DFT results

compound & symmetry & system & functional & remark & energy relative to hcp [meV/atom] \\
\hline
orthorhombic Hf & No. 72 & - & LDA+SOC & doubtful: it includes the strain energy of another functional's geometry & 31.95 \\
bcc Co & - & - & PBEsol & doubtful: it includes the strain energy of another functional's geometry & 139.8 \\
cubic Ru & No. 225 & - & AM05 & doubtful: it includes the strain energy of another functional's geometry & 127.8 \\
omega-phase Ti & - & - & RPBE & doubtful: it includes the strain energy of another functional's geometry & 1.21 \\
Ag & Fm-3m & - & WC & doubtful: it includes the strain energy of another functional's geometry & -4.87 \\
hcp Cu & P63/mmc & started as P-3m1 & r2SCAN+D3(BJ) & doubtful: it includes the strain energy of another functional's geometry & 0.050 \\
body-centered cubic Pd & - & - & MEAM (force field) & - & 149.5 \\
beta-Sc & - & - & WC & doubtful: it includes the strain energy of another functional's geometry & 112.4 \\
beta-Tl & - & - & CHGNet 0.3.0 (machine-learned potential) & - & 5.10 \\